HISS predicts that an N vacancy near the interface of Si3N4 on the polar faces of GaN (3.3 Å into the GaN from interface 2, the N face, (000-1), of GaN against Si3N4, at a site bonded to 4 Ga) (remark: one site in one model; the same calculation in HSE06 missed its lab check) has an ε(+3/+1) − E_VBM, GaN of 1.05 eV, an ε(+1/0) − E_VBM, GaN of 3.40 eV and an ε(0/-1) − E_VBM, GaN of 3.48 eV.
HSE predicts that V_N defect in the interface region of Al2O3 on GaN(0001) (6.1-Å depth in GaN relative to interface 2, (000-1) (N-polar) GaN face adjoining Al2O3, bonded to 4 Ga atoms) (remark: one site in one model; not converged with the cell's size; this method missed its lab check) has an ε(+3/+1) − E_VBM, GaN of 0.67 eV, a trap level (+3/+1) below EC of GaN of 2.54 eV, a (+3/+1) charge transition level above the VBM of amorphous Al2O3 of 2.16 eV and a (+3/+1) charge transition level below the CBM of amorphous Al2O3 of 3.27 eV.
r²SCAN predicts that H_i at the SiO2/GaN interface for both polarities of GaN (GaN side of interface 2, 2.2 Å in, N face (000-1) against SiO2, bonds to 1 N when q = +1, to 3 Ga when q = -1) (remark: one site in one model; one charge is only metastable; the same calculation in HSE06 missed its lab check) has an ε(+1/0) − E_VBM, GaN of 3.69 eV and an ε(+1/-1) − E_VBM, GaN of 2.43 eV.